{"compound": "Cs2BaPb2Te4", "space_group": "C2/m, #12", "method": "PBEsol", "computed minimum direct energy gap [eV]": 0.834}
{"compound": "Sr2RuO4", "space_group": "I4/mmm, #139", "system": "15 GPa", "method": "SOGGA", "N(E) within ~0.2 eV of EF [states/eV per atom]": 0.412}
{"compound": "ZrFePd2", "space_group": "I4/mmm, #139", "method": "r²SCAN", "magnetic moment [Bohr magnetons per atom]": 0.66}
{"compound": "Ir4ZnGa3", "space_group": "P4/mmm", "method": "PET-MAD-S 1.6 (machine-learned potential)", "G_VRH [GPa]": 100.6, "Young's modulus (Voigt–Reuss–Hill average) [GPa]": 261.1, "C11 [GPa]": 352.5, "C12 [GPa]": 152.5, "C13 [GPa]": 145.3, "C33 [GPa]": 351.1}
{"compound": "GaSe2", "space_group": "P1, #1", "method": "SCAN", "electron effective mass [m0]": 0.24}
{"compound": "TaMn2Ga", "space_group": "P4/mmm, #123", "system": "+3.6% (001) biaxial strain", "method": "PET-OMat-S (machine-learned potential)", "volume [Å³ per atom]": 14.0}
{"compound": "RuCoNi2Si8", "space_group": "R-3m, #166", "system": "3 GPa", "method": "r²SCAN", "volume [Å³ per atom]": 13.0}
{"compound": "ordered W0.75Mo0.25O3", "space_group": "I4mm, #107", "system": "-2% (110) biaxial strain", "method": "evGW0@PBEsol", "computed minimum direct energy gap [eV]": 1.347}